DFT results

1. ordered Na0.5Li0.5S (space group P3m1), +1.5% equibiaxial strain in (0001), other strain components zero: PBE+D3(BJ) (remark: doubtful: the differences between the cells may be largely numerical noise or rounding) electron effective mass m* 0.57 mₑ
2. GaAl2As3 (space group P3m1), +1.2% (0001) biaxial strain: GGA-PBEsol strain perpendicular to the (0001) plane -0.624 %
3. MnFeCoNi9 (space group Amm2): DFT-LDA (remark: doubtful: it includes the strain energy of another functional's geometry) formation energy from the elements -0.01 eV/atom
4. Cs2AuGaI6 (space group P4/mmm): MACE-MPA-0 (machine-learned potential) arithmetic mean of the Voigt and Reuss shear moduli 7.92 GPa, modulus of elasticity (Hill average) 20.61 GPa, elastic stiffness coefficient c11 34.62 GPa, elastic stiffness coefficient c12 12.64 GPa, elastic stiffness coefficient c13 12.26 GPa, elastic stiffness coefficient c33 19.19 GPa
5. ordered Si0.5Sn0.5 (space group P6_3mc): GGA-PBE mean atomic volume 27.9 Å³ per atom
6. Li2SnWS6 (space group R3): PET-OMat-S (machine-learned potential) lowest zone-centre optic mode frequency (negative when imaginary) 11.80 cm⁻¹
7. cubic perovskite CaMoO3 (space group Pm-3m): r²SCAN (remark: doubtful) DOS within ~0.2 eV of E_F 0.347 states/eV per atom
8. Pb2MgS2Se (space group P3m1): GGA-PBEsol electron effective mass m* 0.26 mₑ
9. V2S5 (space group I4/mmm), at a pressure of 1.5 GPa: DFT-LDA DOS within ~0.2 eV of E_F 0.653 states/eV per atom
10. MoSSe (space group P-6m2): DFT-LDA computed E_g^dir 0.930 eV
11. Fe2Co3Ni3 (space group Pmmm), +4.5% equibiaxial strain in (001), other strain components zero: CHGNet 0.3.0 (machine-learned potential) strain energy E_s 34.26 meV per atom, half-trace of the in-plane stress tensor (compression negative) 11.20 GPa
12. Fe2IrPd (space group P4/mmm), -1.6% (001) biaxial strain: GGA-PBE magnetic moment 0.00 Bohr magnetons per atom